Computed values

Formula & Symmetry & System & Functional & Remark & Result \\
\hline
WTa3Zr2C6 & No. 164 & neutral oxygen interstitial defect (O_i), 36-site supercell, all Δμ = 0 relative to the elemental phases & PBEsol & - & ΔEf 1.4 eV \\
InBiSb2Te6 & No. 8 & substitutional bromine impurity at the tellurium site (Br_Te) (site 3 of 6), 1-in-18 replacement & rVV10 & - & substitution energy -0.7 eV \\
Al4CuTi2 & No. 160 & (11-20) surface plane, 5.6 Å thick film & HSE06 & - & theoretical Eg 0.0 eV \\
SrRu2Ge2 & I4/mmm & (101) surface, 7.9 Å film & PBEsol+DMFT & - & long-time d-shell moment in the paramagnet (maximum over sites) 0.242 Bohr magnetons; maximum equal-time d-shell moment 1.455 Bohr magnetons; quasiparticle mass enhancement 1.230 \\
Sn2Pb2S3Se & No. 99 & (110) surface plane, 11.7 Å thick film & LDA & - & ionization energy 4.6 eV \\
KCdCO3F & P-6c2 & neutral Cd vacancy, 42-atom cell, from the pure elements & r²SCAN+rVV10 & - & ΔEf 5.9 eV \\
ThSiSe & No. 139 & - & r2SCAN & doubtful & average DOS within approximately ±0.4 eV of the Fermi level 0.159 states/eV per atom \\
Zn5Hg2S4Se3 & No. 8 & neutral mercury-on-sulfur antisite (Hg_S) (site 1 of 4), cell size N_atoms = 42 & HSE06 & - & theoretical widest gap in the density of states around EF 0.272 eV; theoretical E_gap (HOMO-LUMO) 0.000 eV \\
SnZrSSe3 & No. 31 & - & HSE06+D3(BJ) & - & theoretical Eg 0.5 eV \\
Al4GaAu3La2 & No. 21 & substitutional lutetium impurity at the lanthanum site (Lu_La), 1-in-6 replacement & AM05 & doubtful: it includes the strain energy of another functional's geometry & substitution energy 0.8 eV \\
Ga3In3STe5 & No. 8 & sheet, 1-layer-thick film & HISS & - & theoretical lowest direct band-gap energy E_dir 2.106 eV; hole effective mass (harmonic mean over directions) 0.447 m_e \\
Cr2AgScO8 & No. 119 & - & r2SCAN & - & volume per atom 12 Å3/atom \\
Fe2MnSi & No. 225 & substitutional cobalt impurity at the iron site (Co_Fe), 1-in-16 replacement & r2SCAN & doubtful & average DOS within approximately ±0.4 eV of the Fermi level 0.660 states/eV per atom; spin polarization P close to the Fermi level 86.50 %; net spin magnetic moment per cell 25 Bohr magnetons; highest spin magnetic moment among all atomic sites 2.880 Bohr magnetons \\
ordered SrTe1.5Se1.5 & No. 8 & - & PBEsol & - & volume per atom 28 Å3/atom \\
In2ZnRh4Fe & No. 123 & substitutional tin impurity at the indium site (Sn_In) (site 1 of 2), with 12.5% tin & PBEsol & - & lattice parameter a 4.363 Å; lattice constant c 6.169 Å; mean dopant-site bond length (CN = 8) 2.654 Å; change in average atomic volume 0.084 % \\
CaLaZn & I4mm & neutral La-on-Ca antisite, 27-atom cell & r2SCAN & - & mean outward NN displacement Δr around the defect 0.129 Å; maximum host-atom displacement Δr_max 0.170 Å \\